First-principles data

PtOCl + Cl⁺ + 2e⁻ channel in the electron ionization of gas-phase PtOCl₂ by CCSD(T)//ωB97X-D3(BJ) (remark: not checked against measurements; a ground state's spin is unsure) → thermochemical onset at 0 K 14.87 eV
a free-standing (0001) film of 10 cation layers cut from α (corundum, R-3c) Ga2O3, indexed on a 5.0 × 5.0 × 13.4 Å cell, bare by LDA on r²SCAN+rVV10 geometries (remark: not checked against measurements) → surface energy σ (mean of both faces) 1.29 J/m², energy relative to the bulk β (C2/m) phase 167.8 meV per cation, energy of the crystal that it was cut from relative to the bulk β (C2/m) phase -6.1 meV per cation, absolute electrostatic potential energy difference between the vacuum regions on either side of the slab 0.00 eV
reaction SiHFBr₂(g) + e⁻ → SiHBr₂⁺(g) + F(g) + 2e⁻ by ωB97M-V//ωB97X-D3(BJ) (remark: not checked against measurements) → thermochemical onset at 0 K 14.07 eV
reaction AlH3(N(CH3)3)* → AlH3* + N(CH3)3* on Al-terminated θ-CuAl2(001) precovered with 8.2 Cl per nm², slab cell with a surface area of 1.46 nm² by optB88-vdW//rev-vdW-DF2 (remark: the same calculation in rev-vdW-DF2 missed its lab check on clean surfaces' barriers; the surface itself rearranges; any barrier to entering the layer is left out; no saddle, and the path may rise further) → E_a,app along the proposed path (gas-phase reactant as reference) -0.80 eV
wz-GaN with a cation-site Yb concentration of 4.17%, zero external stress, single Ga₄₆Yb₂N₄₈ SQS cell, concerted ferroelectric switching via layered hexagonal geometry by PBEsol (remark: the same calculation in r2SCAN+rVV10 missed its lab check; real films switch at far lower fields) → intrinsic coercive field from max. dE/dP along the path, forward switching 37.5 MV/cm, ideal coercive field from the steepest point of the switching energy profile, backward 37.5 MV/cm
wz-GaN with a cation-site Gd concentration of 33.3%, zero stress, one Ga₃₂Gd₁₆N₄₈ special quasirandom structure (SQS), single-domain by LDA (remark: not checked against measurements) → elastic stiffness C11 229 GPa, elastic stiffness C12 126 GPa, elastic stiffness C13 121 GPa, elastic stiffness C33 224 GPa, elastic stiffness C44 57 GPa
monoclinic hafnium dioxide, Au_Hf, total spin moment of 0 μB in the -1 charge state and 1 μB in the -2 charge state by DD-r²SCAN → mass-weighted lattice relaxation ΔQ between the -1 and -2 charge states 2.56 amu^½ Å, peak atomic displacement for the -1/-2 charge-state pair 0.17 Å
insertion GeCl₄(g) + SiCl₂(g) → GeCl₃SiCl₃(g) by PW6B95-D3(BJ)//ωB97X-D3(BJ) → ΔH of reaction at 298 K -183.9 kJ/mol
reaction Ti(CH3CH(CH3)O)(NH)* → Ti(CH3CH(CH3)O)N* + H* on N/Ti-terminated TiN(100) by rev-vdW-DF2 (remark: the barrier may be too low, as DFT didn't follow the whole path) → N–H distance in the transition state, breaking bond 1.47 Å, magnitude of the imaginary frequency at the transition state in the rigid-slab approximation 1203 cm⁻¹, transition-state net Bader charge of the adsorbate -0.56 e, zero-point energy contribution to the forward activation barrier -0.11 eV
cubic silicon carbide (SiC) [F-43m], screw-oriented perfect dislocation, Burgers vector 1/2⟨110⟩, line along ⟨110⟩, core structure: shuffle set, in the middle of a six-membered ring, dipole array with cores 15 Å apart by HSE06 on r²SCAN geometries (remark: this method missed its lab check) → E_HOMO − E_VBM(bulk), with bulk E_g = 2.23 eV 0.30 eV, lowest unoccupied level relative to the bulk VBM (bulk band gap 2.23 eV) 2.17 eV
a-InGaZnO₄ cooled at a rate of 270 × 10¹² K/s, In atom (with a share of the trapped electrons; neighbours O at 2.10, 2.14, 2.27, 2.28 and 2.35 Å; nearest metal Ga at 3.02 Å; 2.06 Å from the defect) at an O vacancy (charge 0; the missing O was bonded to 2 In and 1 Ga; nearest metals In at 1.7 Å, In at 2.1 Å, Ga at 2.4 Å, Ga at 3.1 Å and Ga at 3.4 Å) by LAK on r²SCAN geometries (remark: such values missed their lab check, which had only other elements; a learned potential made the glass; the structure isn't a minimum in HSE06; the sign means little, as η is near 1) → quadrupole coupling constant C_Q of ¹¹⁵In -219 MHz, electric field gradient asymmetry parameter 0.92
amorphous InZnO_x (In/Zn = 1/1), O atom (bonded to 2 In and 2 Zn; 3.37 Å from the defect) at an O vacancy (charge +2; the missing O was bonded to 2 In and 1 Zn; nearest metals In at 2.0 Å, In at 2.1 Å, Zn at 2.8 Å, Zn at 3.3 Å and Zn at 3.5 Å) by LAK on r²SCAN geometries (remark: such values missed their lab check; a learned potential made the glass; the sign means little, as η is near 1) → ¹⁷O QCC (C_Q) 2.47 MHz
the reaction SiCl2CH3* → SiClCH3* + Cl* on W(110) by RPBE//rev-vdW-DF2 (remark: not checked against measurements) → reaction energy relative to isolated adsorbed species, without coadsorbate interactions -0.39 eV
amorphous In-Ga oxide (In:Ga = 1:2), O atom (bonded to 2 In and 2 Ga at 1.87 to 2.28 Å), defect-free, quenched sample 1 by r²SCAN with semicore states (remark: such values missed their lab check; a learned potential made the glass) → ¹⁷O QCC (C_Q) 2.50 MHz
cubic La₃TlC [Pm-3m], after r2SCAN structural relaxation by r²SCAN + Boltzmann transport with a constant mean free path (remark: not checked against measurements) → transverse ordinary magnetoresistance Δρ/ρ_0 (three-axis mean, B × mean free path = 100 T·nm) 5.4 %, transverse ordinary magnetoresistance Δρ/ρ_0 (three-axis mean, B × mean free path = 1000 T·nm) 110 %, ordinary (orbital) longitudinal magnetoresistance averaged over three axes at a field–mean-free-path product of 100 T nm 2.7 %, ordinary (orbital) longitudinal magnetoresistance averaged over three axes at a field–mean-free-path product of 1000 T nm 23 %
a-In–Ga–Zn–O with cation ratio In:Ga:Zn = 1:1:4, Zn atom (bonded to 4 O at 1.95 to 1.99 Å) (the lower in coupling of 2 such), non-defective cell, melt-quench realization 1 by HSE06 on r²SCAN geometries (remark: such values missed their lab check; a learned potential made the glass; the sign means little, as η is near 1) → ⁶⁷Zn quadrupolar coupling constant C_Q -5.1 MHz
magnesia (MgO), P_O, charge 0, spin 1/2, about D3d symmetry, nucleus: O with 6 Mg at 2.09 to 2.10 Å, 5.95 Å from the atom with the most spin, mean of 6 alike by r²SCAN on HSE06 geometries (remark: in a test radical the isotropic part was over 25% off the all-electron value) → isotropic part of the ¹⁷O hyperfine tensor -0.79 MHz, uniaxial hyperfine constant b of the oxygen-17 nucleus (A∥ = a + 2b) -0.39 MHz
Ni(CH2CHCH2)Cp adsorbed on Al/Ni-terminated NiAl(110) precovered with 12.8 Al per nm², slab cell with a surface area of 0.94 nm² by rev-vdW-DF2 → q_ads (Bader) -0.02 e, Δφ on adsorption -1.41 eV, maximum harmonic vibrational wavenumber of the adsorbate 3149 cm⁻¹
clean Mo(110), reaction Mo(CO)6 → Mo(CO)5* + CO* at a full inhibitor layer of pivalic acid (bound by tBuCOOH → C5H9O* + O* + ½ H2; 2.6 per nm²), in-plane cell area 1.54 nm², pressure of the gas 10 Pa by transition-state theory on optB88-vdW//r²SCAN+rVV10 (remark: not checked against measurements; with estimated vibrations) → log10 k_fwd (k_fwd in s⁻¹, adsorbed reactant) at 250 °C -15.9
AlH2Cp adsorbed on Al/Ir-terminated IrAl(110) by r²SCAN+rVV10//rev-vdW-DF2 (remark: the same calculation in rev-vdW-DF2 missed its lab check on binding energies; a bond is so stretched that an adsorbate may be little more than its pieces) → harmonic-oscillator adsorption free energy at 10 Pa, 200 °C -3.20 eV, harmonic-oscillator adsorption free energy at 10 Pa, 300 °C -2.89 eV, harmonic-oscillator adsorption free energy at 10 Pa, 400 °C -2.58 eV
surface reaction CHCHC_ads → CHC_ads + CH_ads on tetragonal MoSi₂(112), Si termination by optB88-vdW//rev-vdW-DF2 (remark: not checked against measurements; the surface itself rearranges) → reaction energy relative to isolated adsorbed species, without coadsorbate interactions 0.08 eV
(101)-oriented α-cristobalite SiO₂ with a single-silanol surface concentration of 4.9 × 10¹⁴ cm⁻², Cl atom (bonded to Mo; one of 4 alike) of intact adsorbed MoOCl4, at a coverage of 0.61/nm² by r²SCAN ΔSCF on r²SCAN+rVV10 geometries (remark: its lab check passed, but had no case like this) → E_B(Cl 2p3/2) (adsorbate-free surface E_vac = 0, calibrated to one experimental line) 204.74 eV
Pca21-phase HfO₂ doped with 6.25% Gd and 3.12% Si (cation-site basis) and containing 1.56% compensating O vacancies (O-site basis), fully relaxed, one Hf₂₉Gd₂SiO₆₃ SQS, uniform shift-across (SA) switching path through Pbcm, O passing through the cation planes by PBEsol (remark: the same calculation in r2SCAN+rVV10 missed its lab check; real films switch at far lower fields) → intrinsic coercive field from max. dE/dP along the path, forward switching 20.5 MV/cm, ideal coercive field from the steepest point of the switching energy profile, backward 20.8 MV/cm
aqueous cleavage of the Si-As bond of Si(OH)3-AsH2 (a cluster model of arsenic-doped silicon) by OH⁻, 3 additional explicit water molecules, 1 M etchant, associative mechanism by r²SCAN-D4/SMD//B3LYP-D4 (remark: this method missed its lab check; in ωB97M-V/SMD it lies below a neighboring minimum, so is no barrier from that side) → Gibbs free energy of TS2 (Si–As bond cleavage) relative to the separated reactants at 25 °C 1.5 kJ/mol
H-covered Si(001)-2×1, reaction GeH3(g) + H* → GeH4(g) (abstraction by a radical) at a surface Si atom, 2.36 nm² cell by RPBE//r²SCAN+rVV10 (remark: not checked against measurements) → adsorption energy E_ads of the reactant (negative = exothermic) 0.18 eV, overall reaction energy ΔE (isolated reactants → isolated products) -0.25 eV, relative energy of the adsorbed product state before desorption (separated reactants = 0) -0.17 eV, ΔE for desorption of the volatile product -0.08 eV
clean RuAl(110) surface, O atom (bonded to N, and to Ru of the surface) of intact adsorbed N2O, at a coverage of 1.00/nm² by r²SCAN ΔSCF on r²SCAN+rVV10 geometries (remark: not checked against measurements; at best metastable, as a reacted form is lower) → ΔE_B(O 1s) relative to N-bonded O in N₂O gas with the surface's pre-adsorption work function added -6.84 eV, initial-state contribution to the O 1s core-level shift relative to O bonded to N in gas-phase N₂O, with the work function of the adsorbate-free surface added -1.58 eV, electronic relaxation part of the work-function-corrected oxygen 1s XPS shift vs. O attached to N in N₂O vapour (Φ of the adsorbate-free surface added) -5.26 eV
Si₂N₂O (amorphous), reaction Si-N + H2O → Si-OH + H-N of one molecule with one Si-N bond, reaction at the bond whose TS lies lowest of those examined by r²SCAN on r²SCAN+rVV10 geometries (remark: barely checked against measurements; a learned potential made the glass; probably about 0.2 eV too low, to judge by coupled cluster on molecules) → activation barrier ΔE‡ referenced to the molecule's most stable precursor state at the bond 0.40 eV
clean GaAs(110), recoil ejection of As from the surface, kick 25° from the outward normal at a random open azimuth to the As atom, which has 3 As-Ga bonds to the surface and is outermost, 1.35 nm² cell at 0 K by r²SCAN molecular dynamics (remark: not checked against measurements) → recoil energy at the ejection threshold 8.78 eV, minimum recoil energy for ejection over the removal energy at frozen geometry 1.53
gas-phase dissociative electron attachment e⁻ + InMe(hfac) → InMe⁻ + hfac, hfac: hexafluoroacetylacetonato by B2GP-PLYP-D3(BJ)//ωB97X-D3(BJ) (remark: not checked against measurements) → thermochemical onset at 0 K 2.77 eV
orthorhombic LuPtGe [Pnma], relaxed using the r2SCAN functional, b the shortest axis and c the longest by r²SCAN → Sharvin conductance per unit area through the (111) plane 0.482 ×10¹⁵ S/m²
the gas-phase dissociative electron attachment e⁻ + Rh(C5Me5)(CO) → Rh(CO)⁻ + C5Me5 by B2GP-PLYP-D3(BJ)//ωB97X-D3(BJ) (remark: not checked against measurements; a ground state's spin is unsure) → thermochemical onset at 0 K 1.72 eV
tungsten disilicide (WSi₂), (110) surface plane, C11b structure, unreconstructed by PBEsol (remark: not checked against measurements) → surface energy σ 2.56 J/m²